Computed values

formula, case, theory, remark, result
gas-phase reaction AlH2(OiPr) → AlH3 + Me2CO, -, r2SCAN-D4//PBE0-D3(BJ), not checked against measurements, enthalpy of reaction at 298 K 188.0 kJ/mol
gas-phase reaction SnEt4 → SnHEt3 + C2H4, -, CCSD(T)//PBE0-D3(BJ), not checked against measurements, enthalpy of reaction at 298 K 106.7 kJ/mol
gas-phase reaction Hf(N(CH3)2)3Cp + cyclo[OSiH2OSiH2] → Hf(OSiH2OSiH2N(CH3)2)(N(CH3)2)2Cp, second reactant: a molecular model of a siloxane ring of two Si; surface modeled: silica, PW6B95-D3(BJ)//ωB97X-D3(BJ), not checked against measurements, ΔH_rxn at 298 K -193.3 kJ/mol
the gas-phase reaction InMe2(NiPr2) → InMe2(NHiPr) + propene, -, ωB97M-V//PBE0-D3(BJ), not checked against measurements, enthalpy of reaction at 298 K 66.0 kJ/mol; ΔG_rxn at 298 K and 1 bar 8 kJ/mol; ΔG_rxn at 500 K and 1 bar -32 kJ/mol; ΔG_rxn at 700 K and 1 bar -71 kJ/mol
gas-phase insertion TiCpCl3 + SiCl2 → Ti(SiCl3)CpCl2, -, PBE0-D3(BJ)//ωB97X-D3(BJ), the same calculation in ωB97M-V missed its lab check on transition metals' reaction enthalpies, ΔH_rxn at 298 K -130.8 kJ/mol
the gas-phase reaction Hf(OiPr)4 + NH3 → Hf(NH2)(OiPr)3 + iPrOH, -, ωB97M(2)//PBE0-D3(BJ), not checked against measurements, enthalpy of reaction at 298 K 76.6 kJ/mol
the gas-phase reaction ZnH(iBu) → Zn + isobutane, -, PBE0-D3(BJ), not checked against measurements, enthalpy of reaction at 298 K -40.0 kJ/mol; reaction entropy at 298 K and 1 bar 103 J/(mol K)
gas-phase reaction SeH(NHtBu) → SeH(NH2) + Me2C=CH2, -, PBE0-D3(BJ), not checked against measurements, enthalpy of reaction at 298 K 80.9 kJ/mol; reaction entropy at 298 K and 1 bar 173 J/(mol K)